Computed values

1. methylated amorphous SiO2 (a model of SiOCH), with 2.8 Si-CH3 and 1.4 OH per nm², (1,3-cyclohexadiene)(methylcyclopentadienyl)iridium adsorbed, 1.45 nm² cell: transition-state theory on rev-vdW-DF2//r2SCAN+rVV10 (remark: not checked against measurements; one patch of a glass that a learned potential made; the slab may have a lower form) Arrhenius desorption activation energy of the intact molecule at 250 °C 0.58 eV, base-10 logarithm of the rate constant for desorption of the intact molecule in s⁻¹ at 150 °C 10.9, base-10 logarithm of the rate constant for desorption of the intact molecule in s⁻¹ at 250 °C 12.2, base-10 logarithm of the rate constant for desorption of the intact molecule in s⁻¹ at 350 °C 13.1
2. OH-terminated monoclinic HfO2(-111) (2.3 terminal and 2.3 bridging OH nm⁻²), reaction [C4H9S]* + MoO2Cl2 → Cl* + [C4H9S]MoO2Cl* at a full inhibitor layer of butanethiol (bound by BuSH + OH* → C4H9S* + H2O; 3.8 per nm²), less one molecule per cell,, 1.31 nm² surface unit cell, gas-phase pressure of 10 Pa: transition-state theory on HSE06-D3(BJ)//r2SCAN+rVV10 (remark: not checked against measurements; from a constrained structure, not a true saddle; with estimated vibrations) Arrhenius activation energy of the surface reaction starting from the adsorbed state at 400 °C 0.85 eV, log10 of the rate constant from the adsorbed state in s⁻¹ at 400 °C 6.9, log10 of forward reaction events per site per second at 400 °C, disregarding the reverse reaction 4.2